Computed values

1. hydroxylated α-cristobalite SiO2(101) (single silanols, 4.9 OH/nm²), reaction In-O-H* + InMe3 → In-O-InMe2* + CH4 (next cycle's ligand exchange; following O-H* + InMe3 → O-InMe2* + CH4 and then O-InMe2* + H2O → O-InMe(OH)* + CH4 and then O-InMe(OH)* + H2O → O-In(OH)2* + CH4; the grafted In is bonded to one O and one OH of the surface), 1.63 nm² cell: RPBE//r2SCAN+rVV10 (remark: not checked against measurements; other bonds change too; the reference surface relaxed to a lower form; the starting fragment isn't quite the equation's) reaction energy (from the separated reactants to the separated products) -1.17 eV, reaction energy (from the separated reactants to the adsorbed products, before desorption) -1.04 eV, desorption energy of the gaseous product -0.13 eV
2. the reaction C2H5* → CH3* + CH2* on Al-terminated D023-ZrAl3(110): optB88-vdW//rev-vdW-DF2 (remark: not checked against measurements) reaction energy (each species adsorbed separately) -0.35 eV
3. the reaction Ir(hfac)* + H* → Ir* + Hhfac* on Ir(100), Hhfac: hexafluoroacetylacetone (enol), hfac: hexafluoroacetylacetonate: r2SCAN+rVV10//rev-vdW-DF2 (remark: this method puts whole depositions too far uphill) reaction energy (each species adsorbed separately) 0.15 eV
4. reaction Al(iPr-amd)(C2H5)* → Al(C2H5)* + iPr-amd* on Al/Cu-terminated θ-CuAl2(101), iPr-amd: N,N'-diisopropylacetamidinate: optB88-vdW//rev-vdW-DF2 (remark: this method puts whole depositions too far uphill) reaction energy (each species adsorbed separately) 0.48 eV
5. reaction Mo((CH3)3CN)(N(CH3)2)* → Mo(N(CH3)2)* + (CH3)3CN* on Mo/Si-terminated tetragonal MoSi2(110): optB88-vdW//rev-vdW-DF2 (remark: this method puts whole depositions too far uphill) reaction energy (each species adsorbed separately) 0.38 eV
6. clean GaSb(110) surface, etch step (*Sb)2(*SbH)GaCl → the surface without it + GaCl(g) (GaCl leaving; once the site has reacted with 1 HCl), 1.58 nm² cell: HSE06-D3(BJ)//r2SCAN+rVV10 (remark: not checked against measurements; it's only for a move to another site) reaction energy (to the adsorbed products, before desorption) 1.19 eV
7. hydroxylated anatase TiO2(001) surface with a terminal OH density of 4.7 nm⁻², reaction O-H* + Si2Cl6 → O-Si(SiCl3)Cl2* + HCl (first ligand exchange; SiCl3 = trichlorosilyl), 1.28 nm² cell: RPBE//r2SCAN+rVV10 (remark: not checked against measurements; other bonds change too) reaction energy (from the separated reactants to the separated products) 0.66 eV, reaction energy (from the separated reactants to the adsorbed products, before desorption) 1.12 eV, desorption energy of the gaseous product -0.46 eV
8. cyclo[C(CH2CH3)CH2CH2CHCH]* splitting into EtCpH* and H* on (100)-oriented Rh, EtCpH: 1-ethylcyclopentadiene: r2SCAN+rVV10//rev-vdW-DF2 (remark: not checked against measurements) reaction energy (each species adsorbed separately) -0.53 eV